Crystal & Space group & System & Functional & Surface energy σ [J/m2] \\
\hline
Cu4Co3 & R3m & (11-20) facet, 5.0 Å slab & DFT-PBEsol & 2.33 \\